Computed values

| compound | space group | case | theory | result | experimental value |
|---|---|---|---|---|---|
| CaTi2SnO6 | Pmn21, No. 31 | - | G0W0 from r2SCAN | calculated minimum direct gap minus fundamental gap from G0W0, excluding exciton binding 0.00 eV | - |
| Cd2GeO4 | Pnma | - | r²SCAN | lattice thermal conductivity along the most conductive direction at room temperature (BTE, r2SCAN) 2.27 W/(m K) | - |
| Cu2Al2Se3S | C2, No. 5 | - | r²SCAN | lattice thermal conductivity along the most conductive direction at room temperature (BTE, r2SCAN) 6.01 W/(m K) | - |
| Tc8Rh | I4/mmm | (301) surface | r²SCAN | vacuum work function 4.8 eV | - |
| ZnO | - | - | HSE06 | magnetic moment per atom 0.0 μB/atom | ZnO (P63mc): saturation moment per atom 0.0045 μB (298 K, defect-induced, 480 nm sputtered oxygen-tuned film; thicker films diamagnetic, SQUID magnetometry) |
| TlFeMo2O8 | P-3, No. 147 | - | r2SCAN+U | lowest optical phonon frequency 35 1/cm | - |
| Ti3C | Immm, No. 71 | - | r²SCAN | density 4.42 g/cm^3; ΔE vs. competing phases 80 meV/atom; cohesive energy 5.90 eV/atom; DOS(E_F) 0.90 per eV per atom | - |
| ScHf6N8 | Fm-3m, No. 225 | - | the Boltzmann equation for a metal (on r2SCAN's electron-phonon coupling, with PBEsol's spin-orbit correction) | conduction-electron mean free path at room temperature calculated with r2SCAN plus any correction for spin-orbit interaction 10.1 nm; ρ_ph(300 K) 16.83 μΩ cm; r2SCAN square-wire resistivity ρ (w = 8 nm, T = 300 K, any SOC correction included) 27.0 μΩ cm; electron transport relaxation time τ_tr at room temperature (Drude model, r2SCAN, incl. any SOC correction) 9.7 fs; resistivity anisotropy ρ_max/ρ_min (r2SCAN, with any spin-orbit correction) 1.00; r2SCAN electron-phonon resistivity at room temperature in the lowest-resistivity direction, including any SOC correction 16.83 μΩ cm | - |
| BiGaO3 | Pcca, No. 54 | - | HSE06 | average volume per atom 14 Å³/atom | - |
| Cd2Ge2AsP3 | C2, No. 5 | - | r²SCAN | calculated electronic band gap 0.9 eV | - |
| ZrNiGa | P-62m, No. 189 | - | r²SCAN | density 7.82 g/cm^3; ΔE vs. competing phases -46 meV/atom; cohesive energy 5.07 eV/atom; DOS(E_F) 0.29 per eV per atom | - |
| Hg2ZnS3 | Cmc21, No. 36 | - | evGW0 from r2SCAN | minimum direct band gap (evGW0) 1.43 eV | - |